{"compound": "gas-phase dissociation AlMe2(OCH2CF3) → AlMe2 + OCH2CF3", "method": "r2SCAN-D4//ωB97X-D3(BJ)", "remark": "not checked against measurements", "bond dissociation energy at 0 K [eV]": 4.92}
{"compound": "reaction hfac* → CF2C(O)CHC(CF3)O* + F* on Al-terminated θ-CuAl2(001)", "system": "hfac: hexafluoroacetylacetonate", "method": "harmonic transition-state theory on rev-vdW-DF2", "remark": "this method missed its lab check on barriers", "log10 of the reverse rate constant in s⁻¹ at 300 °C, per site at unit coverages": -6.4}